Q: What does r2SCAN+rVV10 give for AlEt3 adsorbed on α-cristobalite SiO2(101) with 4.9 Si-CH3 per nm² (coverage 0.61 per nm², intact) (remark: not checked against measurements; counts from the monomer, though the vapour can be largely dimers)?
A: The adsorption energy (negative if bound) is -0.59 eV.